Simulation summary

Compound; Symmetry; System; Functional; Remark; Result; expt.
perovskite potassium nickel trifluoride; Pm-3m; -; r²SCAN+U; -; "theoretical density 3.97 g cm⁻³; energy relative to the most stable decomposition products -23 meV/atom"; density = 3.986 g/cm³ (cubic perovskite, 298 K, X-ray density)
Pt2TiGe; Pmmn; -; DFT-r2SCAN; -; "theoretical density 12.56 g cm⁻³; energy relative to the most stable decomposition products 71 meV/atom; cohesive energy of the solid 5.78 eV atom⁻¹; density of states at the Fermi energy 0.27 per eV per atom"; -
LaTa7O19 (lanthanum heptatantalate); P-6c2; -; DFT-r2SCAN; -; magnetic moment per atom 0.0 Bohr magnetons per atom; -
Na3Os2Sb5; P-1; -; DFT-r2SCAN; -; magnetic moment per atom 0.0 Bohr magnetons per atom; -
MnPdPt(013); Pnma; -; DFT-r2SCAN; -; E_vac − E_F 4.9 eV; -
BaNi2HfO6; Cm; -; r²SCAN+U; the magnetic order is undecided; magnetic moment per atom 0.1 Bohr magnetons per atom; -
Be3Zn3P4; Pm; -; DFT-r2SCAN; -; K_0 82 GPa; -
Mn3Al2SiO10(OH)2; P2/m; -; r²SCAN+rVV10; -; V/N 8 Å³ per atom; -
Ba3SrTi2Tc2O12; Pn-3m; -; r²SCAN, by a search for non-collinear orders; -; net moment μ_net with unconstrained spin directions 0.00 μB per formula unit; -
ZrTiVMn3(12-32); R3m; -; DFT-r2SCAN; -; specific surface energy 2.2 J/m²; -
Ti2SiC; P63/mmc; (10-10) surface; DFT-r2SCAN; -; specific surface energy 1.9 J/m²; -
K2TiSi3O9; P63/m; -; DFT-r2SCAN; -; "theoretical density 2.98 g cm⁻³; energy relative to the most stable decomposition products -19 meV/atom; cohesive energy of the solid 6.01 eV atom⁻¹"; -
Cs2Se2O7; P1; -; AFQMC on cohesion (against r²SCAN); -; auxiliary-field quantum Monte Carlo correction to the cohesive energy 0.00 eV atom⁻¹; -
VNi3P3; C2/m; -; r²SCAN+rVV10; -; V/N 12 Å³ per atom; -
BaFeTaO5; P-1; -; r²SCAN+U; -; magnetic moment per atom 0.0 Bohr magnetons per atom; -
Ta2BC; Cmcm; -; DFT-r2SCAN; -; formation energy from the elements -0.7 eV atom⁻¹; -